Simulation summary

hybrid DFT (HSE06) gives TlO3Br (R3m, rhombohedral) a calculated band gap of 4.79 eV.

WC predicts that VCu2 (P6/mmm, hexagonal) has a calculated band gap of 0.00 eV.

DFT (r2SCAN) gives RuAu3 (Cmmm, orthorhombic) a volume of 16.5 Å³/atom.

DFT (PBEsol) predicts that zircon-type GdVO4 has a lowest optical phonon at the zone centre (negative if imaginary) of 85.50 cm⁻¹.

r2SCAN+rVV10 gives WRu2Ni (P4/mmm, tetragonal) (uniaxially strained by -2% along [001]) a volume of 13.1 Å³/atom.

DFT (PBEsol) gives CsPb2F5 (I4/mmm, tetragonal) an elastic constant C44 of -1.81 GPa.

hybrid DFT (HSE06) predicts that TiAlCu2 (P4/nmm, tetragonal) has a density of states within about 0.2 eV of the Fermi level of 0.456 states/eV per atom.

rVV10 gives CrGa2O4 (P-3m1) a volume of 12.0 Å³/atom.

hybrid DFT (HSE06) gives Bi2Rh (C2/m, monoclinic) (remark: doubtful) a density of states within about 0.4 eV of the Fermi level of 0.454 states/eV per atom.

HISS gives AuLi3 (Pm-3m, cubic) a density of states within about 0.2 eV of the Fermi level of 0.280 states/eV per atom.

DFT-LDA gives Sc2ZrAg3 (P4/mmm, tetragonal) a volume of 18.7 Å³/atom.

DFT (PBEsol) predicts that chalcopyrite CuAlSe2 (I-42d, tetragonal) ((100) plane strained biaxially by -2%) (remark: without LO-TO splitting) has a highest zone-center phonon frequency of 363 cm-1.

DFT (PBEsol) gives HfTiCu (P4/nmm, tetragonal) a formation energy of -0.13 eV/atom.

DFT (r2SCAN) predicts that Cd4Zn3S5Te2 (R3m, rhombohedral) ((0001) plane strained biaxially by -1%) has a strain normal to the (0001) plane of 0.708 %.

DFT (r2SCAN) predicts that CsNaSe (P-6m2, hexagonal) has a mean lattice thermal conductivity at 300 K of 0.947 W/(m K), a lattice thermal conductivity across the c axis at 300 K of 1.026 W/(m K), a lattice thermal conductivity along the c axis at 300 K of 0.788 W/(m K) and a mean lattice thermal conductivity at 300 K with a single isotope of each element of 0.951 W/(m K).

r2SCAN+SOC gives Mg4N2BrI (R-3m, rhombohedral) a volume of 16.4 Å³/atom.